DFT results

PW91 run on Ag3Zn in Pm-3m, no. 221, cell parameters taken from Hg3Zn finished: density of states within about 0.2 eV of the Fermi level = 0.386 states/eV per atom
r2SCAN run on GeZrO4 in Cmmm, no. 65 finished: lowest optical phonon at the zone centre (negative if imaginary) = 131.6 cm⁻¹